Q: What does transition-state theory on HSE06-D3(BJ)//r²SCAN+rVV10 give for the reaction O-H* + SbCl3 → O-SbCl2* + HCl (first ligand exchange) on α-cristobalite SiO2(101) terminated by 4.9 non-geminal single silanol groups per nm² (lateral cell area of 1.63 nm²) (remark: r2SCAN+rVV10 missed its lab check on barriers; the products lie above the transition state; this method's largest rise lies between other states)?
A: The log10 of the rate constant of crossing the barrier in s⁻¹ (from the adsorbed state, 300 °C) is 6.6 and the log10 of the rate constant of crossing the barrier in s⁻¹ (from the adsorbed state, 400 °C) is 7.3.